{"formula": "VSe₅ (vanadium selenide)", "case": "Ti-for-vanadium substitution in a sheet, 1 in 6", "xc": "DFT-r2SCAN", "spin polarization ratio near the Fermi energy [%]": 31.44, "M_tot per cell [μ_B]": 4.97, "maximum local spin moment [μ_B]": 1.307}
{"formula": "Ag2HgBr2I2", "sg": "P2", "xc": "evGW0@r2SCAN", "theoretical largest energy gap near the Fermi level [eV]": 2.399, "theoretical energy gap between occupied and unoccupied states [eV]": 2.399}
{"formula": "BaMg2AgIn", "sg": "I4mm", "xc": "DFT-r2SCAN", "DOS within ~0.4 eV of EF [states/eV per atom]": 0.690}
{"formula": "Sr₂MgAu₄In₃ intermetallic", "sg": "C222", "xc": "vdW-DF-C09", "DOS within ~0.4 eV of EF [states/eV per atom]": 0.487}